Simulation summary

According to PBEsol on r²SCAN+rVV10 geometries, a free-standing (101) film of 5 cation layers cut from tetragonal (P42/nmc) HfO2 (indexed on a 3.6 × 3.6 × 5.2 Å cell, with 3 NH3 taken up on each face per 45 Å² cell) (remark: not checked against measurements) has an energy of the parent bulk crystal relative to the bulk monoclinic (P21/c) phase of 134.8 meV per cation. According to r²SCAN+rVV10, an unsupported 5-cation-layer (111) slab cleaved from ferroelectric o-ZrO<sub>2</sub> (Pca21) (polar axis c, with 1 × (3 O replaced by 2 N) on each face per 46 Å² cell) (remark: not checked against measurements) has an energy of the parent bulk crystal relative to the bulk monoclinic (P21/c) phase of 34.8 meV per cation. At the r²SCAN+rVV10 level, a free-standing (010) film of 4 cation layers cut from polar orthorhombic (Pca21) Hf0.5Zr0.5O2 (polar axis c, Hf and Zr in alternate planes, with 2 × (O replaced by 2 F) on each face per 27 Å² cell) (remark: not checked against measurements) shows an energy of the parent bulk crystal relative to the bulk monoclinic (P21/c) phase of 38.7 meV per cation.